Q: What does ωB97X-D3(BJ) give for the gas-phase abstraction reaction of Sn(CH3)4 with NH2 to give Sn(CH2)(CH3)3 and NH3?
A: The Hirshfeld charge q(Sn) in the first product is 0.51 e, the length of the newly formed N–H bond in the second product is 1.01 Å, the Mayer bond order of the second product's new nitrogen–hydrogen bond is 1.00 and the partial atomic charge of nitrogen in the second product (Hirshfeld method) is -0.33 e.

Task: estimate the harmonic transition-state theory on RPBE//rev-vdW-DF2 result for the reaction Al(CH3)(Cp)* → Al(Cp)* + CH3* on Al/Co-terminated CoAl(110) (remark: an adsorbate's ring lies on the surface, and has nearly left its metal).
Answer: base-10 logarithm of the forward reaction rate constant in s⁻¹ at 200 °C -2.5, base-10 logarithm of the forward reaction rate constant in s⁻¹ at 300 °C 0.0 and base-10 logarithm of the forward reaction rate constant in s⁻¹ at 400 °C 1.7

Task: estimate the r²SCAN on HSE06 geometries result for Ca on Hf's site next to W on Hf's site in monoclinic HfO2 (P21/c) (charge +1, spin 1/2, about C1 symmetry, nucleus: O with 3 Hf at 2.04 to 2.16 Å, 2.61 Å from the atom with the most spin) (remark: this charge is never the stable one; in a test radical the isotropic part was over 25% off the all-electron value).
Answer: a_iso(¹⁷O) -21.5 MHz and axial component of the ¹⁷O hyperfine tensor, (A∥ − A_iso)/2 -20.1 MHz

Task: estimate the transition-state theory on RPBE with rev-vdW-DF2's prefactor result for a single Ga adatom on clean RuAl(110) (remark: the same calculation in r2SCAN+rVV10 missed its lab check on barriers).
Answer: surface-diffusion hop rate per path, lowest-barrier direction, 25 °C 300000 s⁻¹, surface-diffusion hop rate per path, lowest-barrier direction, 100 °C 9.2e+06 s⁻¹, surface-diffusion hop rate per path, lowest-barrier direction, 250 °C 4.5e+08 s⁻¹ and surface-diffusion hop rate per path, lowest-barrier direction, 400 °C 3.9e+09 s⁻¹

Task: estimate the r²SCAN+rVV10 result for a surface Zn atom (bonded to H and 3 O; 1.4 Å below the adsorbate-free surface's top heavy atom) beside reacted B2H6 (rearranged) on hydroxylated (0001) slab of wurtzite ZnO (bridging OH: 5.6 nm⁻²) (coverage = 0.92/nm2) (remark: the slab has an unscreened polarization field; other products may be lower).
Answer: length of the Zn–H bond 1.83 Å, distance from Zn to its nearest bonded O neighbour 1.93 Å and largest bonded Zn–O distance 1.94 Å

Q: What does hybrid DFT (HSE06) give for the (P_Si + P_Si) complex in hafnon (HfSiO4) (charge +1, spin 1/2, about C1 symmetry, nucleus: O with 1 P at 1.68 Å and 2 Hf at 2.11 to 2.19 Å, 1.68 Å from the atom with the most spin) (remark: this charge is never the stable one)?
A: The smallest-magnitude principal value of the ¹⁷O hyperfine tensor is -124 MHz, the ¹⁷O HFC principal value Aii (second largest in magnitude) is -126 MHz, the ¹⁷O HFC principal value Aii (greatest in magnitude) is -207 MHz and the core-polarisation term of the isotropic ¹⁷O HFCC is 20.5 MHz.

Q: What does ωB97X-D3(BJ) give for the gas-phase ligand exchange Ni(acac)2 + AlH(CH3)2 → NiH(acac) + Al(acac)(CH3)2 (acac: acetylacetonate) (remark: a ground state's spin is unsure)?
A: The transition-state entropy at 298 K and 1 bar relative to the separated reactants, triplet path, step 2 of 2 is -209.3 J/(mol K) and the ZPE contribution to the activation enthalpy ΔH‡ relative to separated reactants, triplet path, step 2 of 2 is 10.8 kJ/mol.

Task: estimate the binary-encounter-Bethe (BEB) theory on G0W0 levels//ωB97X-D3(BJ) result for gaseous Si(SiH3)F3 (name: trifluoro(silyl)silane) (remark: not checked against measurements).
Answer: total electron impact ionisation cross-section at 15 eV 0.526 Å², total electron impact ionisation cross-section at 20 eV 2.29 Å², total electron impact ionisation cross-section at 30 eV 5.63 Å², total electron impact ionisation cross-section at 50 eV 8.58 Å², total electron impact ionisation cross-section at 70 eV 9.51 Å² and total electron impact ionisation cross-section at 100 eV 9.64 Å²

Task: estimate the hybrid DFT (HSE06) result for Nb interstitial inside the layer of free-standing monolayer 2H-WS2 (remark: the same atoms are lower as another defect; such values missed their lab check).
Answer: transition level ε(+1/0) measured from the VBM 0.40 eV, donor ionization energy (+1/0) 1.96 eV, ε(+1/0) − E_vac -5.71 eV, acceptor ionization energy (0/−1) 1.39 eV, transition level ε(0/−1) measured down from the CBM 0.97 eV and ε(0/-1) − E_vac -4.73 eV

Task: estimate the hybrid DFT (HSE06) result for the (In_Ga + Mn_Ga) complex in GaN (gallium nitride) (charge +1, spin 3/2, about C1 symmetry, nucleus: Ga with 4 N at 1.93 to 2.00 Å, 3.15 Å from the atom with the most spin) (remark: the isotropic part lacks core polarization).
Answer: Fermi contact term for ⁶⁹Ga 20.0 MHz and Ga-69 dipolar hyperfine constant A_dip (A∥ = A_iso + 2A_dip) 0.98 MHz

Task: estimate the RPBE//rev-vdW-DF2 result for the loss of one I atom from adsorbed MoI4 to the Mo(110) surface, leaving MoI3* and I*, at a NH precoverage of 10.7 per nm² (periodic surface cell of 1.12 square nanometres) (remark: the layer rearranges into a higher form than its reference, and a lower one may exist; the barrier may be far too high, as the path may not begin at the reactant's lowest pose).
Answer: transition-state energy relative to the adsorbed reactant 0.20 eV

Q: What does G0W0@ωB97X-D3(BJ)//ωB97X-D3(BJ) give for gaseous WF5(NEt2) (name: (diethylamido)pentafluorotungsten) (remark: not checked against measurements)?
A: The binding energy of occupied level 13, counted from the highest, with levels of like energy grouped is 15.5 eV, the binding energy of occupied level 14, counted from the highest, with levels of like energy grouped is 15.8 eV, the binding energy of occupied level 15, counted from the highest, with levels of like energy grouped is 16.3 eV, the binding energy of occupied level 16, counted from the highest, with levels of like energy grouped is 16.8 eV, the binding energy of occupied level 17, counted from the highest, with levels of like energy grouped is 17.2 eV and the binding energy of occupied level 18, counted from the highest, with levels of like energy grouped is 17.5 eV.

Q: What does optB88-vdW//rev-vdW-DF2 give for Ni(CH3C(CH2)CH3)Cl adsorbed on Al-terminated NiAl(100) (remark: the same calculation in rev-vdW-DF2 missed its lab check; a bond is so stretched that an adsorbate may be little more than its pieces)?
A: The formation energy referenced to solid Ni and gas-phase CH4, HCl and H2 is -0.48 eV.

Task: estimate the harmonic transition-state theory on optB88-vdW//rev-vdW-DF2 result for the surface reaction SiH(CH3)3* → SiH(CH3)2* + CH3* on the (111) facet of Ir precovered with 3.1 acac nm⁻² (1.61 nm² cell, acac: acetylacetonate) (remark: the same calculation in rev-vdW-DF2 missed its lab check on clean surfaces' barriers; the layer has a lower arrangement that the search missed; the layer rearranges into a lower form than its reference; the search may have missed a lower arrangement of the layer; the barrier may be too low, as DFT didn't follow the whole path; may be too fast, as any rise to the separated fragments isn't counted).
Answer: base-10 logarithm of the forward reaction rate constant in s⁻¹ at 200 °C -16.2, base-10 logarithm of the forward reaction rate constant in s⁻¹ at 300 °C -11.3, base-10 logarithm of the forward reaction rate constant in s⁻¹ at 400 °C -7.9 and log10 of the reactive sticking probability at 300 °C, assuming no blocking by the layer -23.3

Q: What does DD-PBE0 on HSE06 geometries give for the (S_C + Ti_Si) complex in 4H-SiC (4H polytype, charge +1, spin 1/2, on the quasi-cubic site of C and the quasi-cubic site of Si, about Cs symmetry, nucleus: Ti with 4 C at 1.97 to 2.40 Å, 1 S at 2.39 Å and 1 Si at 2.64 Å, part of the defect and with the most spin) (remark: not fully relaxed)?
A: The Voronoi spin population of the atom is 0.697 electrons.

Task: estimate the r²SCAN+rVV10 result for the etch step HCl(g) → Cl (on 1 Ti) + H (on 1 O), with the surface's Ti-O parted (HCl splitting its H-Cl bond, starting over Ti and O) on pristine anatase TiO2(001) (in-plane supercell area: 1.28 nm2) (remark: not checked against measurements; no saddle was found; the surface is metastable, as it has a lower form).
Answer: activation barrier relative to the initial state 0.00 eV